Calculated properties

Mg2IBr3, sheet by rev-vdW-DF2 (remark: doubtful) → electron affinity (EA) 3.41 eV
WCrO₆, two-dimensional (2D) nanosheet, in-plane εxx = εyy = +1% by GGA-PBEsol (remark: doubtful) → electron affinity (EA) 8.09 eV
InGaSSe, two-dimensional (2D) nanosheet, +2% uniaxial strain along the shortest lattice vector, other dimensions fixed by GGA-PBE (remark: doubtful) → electron affinity (EA) 4.71 eV
MoO3, sheet, +0.5% uniaxial strain in its plane, at right angles to a shortest lattice vector by r²SCAN → electron affinity (EA) 6.63 eV
CdSe, two-dimensional (2D) nanosheet by GGA-PBE (remark: doubtful) → electron affinity (EA) 4.80 eV
ZrS₂, two-dimensional (2D) nanosheet by r²SCAN → electron affinity (EA) 5.23 eV
MoW₃Se₈, two-dimensional (2D) nanosheet, in-plane εxx = εyy = +3% by HSE06@PBE → electron affinity (EA) 3.83 eV
PtMoSe₃Te, two-dimensional (2D) nanosheet by DFT-LDA (remark: doubtful) → electron affinity (EA) 5.40 eV
Hf₂SnS₃Se₃, two-dimensional (2D) nanosheet, in-plane εxx = εyy = -1.5% by r²SCAN → electron affinity (EA) 5.39 eV
VS₂, two-dimensional (2D) nanosheet by MS2 → electron affinity (EA) 5.86 eV
CaH₂O₂, two-dimensional (2D) nanosheet, in-plane εxx = εyy = +3% by DFT-LDA → electron affinity (EA) 0.86 eV
NiAsS₃, two-dimensional (2D) nanosheet by revPBE → electron affinity (EA) 4.94 eV
GeS, sheet, on the lattice of GeSe by optB88-vdW → electron affinity (EA) 3.71 eV
SnSb₂S₂Te₂, two-dimensional (2D) nanosheet, in-plane εxx = εyy = +2% by revPBE (remark: doubtful) → electron affinity (EA) 4.87 eV
InTe, sheet by GGA-PBE → electron affinity (EA) 4.03 eV
InGaSe2, sheet, +0.8% uniaxial strain in its plane, at right angles to a shortest lattice vector by SCAN (remark: doubtful) → electron affinity (EA) 4.41 eV